Crystal & Space group & Theory & Energy of formation [eV/atom] \\
\hline
Mn3Pd & P-4m2 & DFT-r2SCAN & -0.27 \\
AlTiNS2 & P3m1 & r²SCAN+rVV10 & -1.38 \\
Y2Cu2MgS5 & Cmc21 & r²SCAN+rVV10 & -1.60 \\
ScCr$_2$Si$_2$ & I4/mmm & DFT-r2SCAN & -0.47 \\